First-principles data

ωB97M-V/SMD//B3LYP-D4 run on reaction of H3PO4 with Ga(OH)2(H2O)–PH2 (model compound for GaP) that cleaves the Ga–P linkage in aqueous solution, microsolvated by 4 extra waters, 1 mol/L etchant, metal binds the entering ligand first (remark: this method missed its lab check; the change with temperature is unreliable; the metal has fewer neighbors than in many solids, so may react far more easily than its film; the metal may hold too few waters; ωB97M-V's barriers on metals are below measured ones) finished: effective activation Gibbs energy at 80 °C (maximum rise above the lowest preceding minimum, reactants included) = 66.6 kJ/mol, lg(k/s⁻¹) per bond from Eyring theory at 80 °C and c(etchant) = 1 mol/L = 3.0, effective activation Gibbs energy at 160 °C (maximum rise above the lowest preceding minimum, reactants included) = 67.2 kJ/mol, lg(k/s⁻¹) per bond from Eyring theory at 160 °C and c(etchant) = 1 mol/L = 4.8
ωB97M-V/SMD//B3LYP-D4 run on cleavage of the Sc–O bond by aqueous F⁻ in the Sc(OH)2(H2O)-OSc(OH)2(H2O) cluster model of Sc2O3, microsolvated by 3 extra waters, 1 mol/L etchant, metal binds the entering ligand first (remark: this method missed its lab check; the change with temperature is unreliable; the metal has fewer neighbors than in many solids, so may react far more easily than its film; the metal may hold too few waters; ωB97M-V's barriers on metals are below measured ones; forms with a further bridge, which can be much lower, were left out) finished: effective activation Gibbs energy at 80 °C (maximum rise above the lowest preceding minimum, reactants included) = 30.6 kJ/mol, lg(k/s⁻¹) per bond from Eyring theory at 80 °C and c(etchant) = 1 mol/L = 8.3